Computed values

Compound	Space group	System	Theory	Result
Ga2AgMn	No. 123	-	DFT-PBEsol	E_form -0.1 eV per atom
Sc2FeZn4Ge2	I4/mmm	spins alternating (101) planes	DFT-r2SCAN	volume 17 Å³ per atom